First-principles data

Crystal & Case & Theory & Remark & Result \\
\hline
bare Co(0001) & O atom (bonded to C, and to Co of the surface; one of 2 alike) of intact adsorbed CoCp(CO)2, coverage 1.19 per nm² & RPBE ΔSCF on r2SCAN+rVV10 geometries & not checked against measurements & ΔEB(O 1s) + Φ(adsorbate-free surface), relative to gaseous (C5H5)Co(CO)2, O bonded to C -3.29 eV \\
bilayer of a-HfO₂ on top of a-Al₂O₃ & O atom (bonded to 3 Al at 1.74 to 2.01 Å; 4.7 Å from the defect's centre; 2.5 Å into the amorphous Al2O3 from the interface) at an O vacancy (charge 0; 0.1 Å into the amorphous Al2O3 from the interface) in a stack & HSE06 ΔSCF & atoms' shifts narrowly missed their lab check; one small model of the interface; a lower structure may be missing & O 1s core-level shift with respect to the mean binding energy in the interior of a-Al₂O₃ without the defect -0.49 eV \\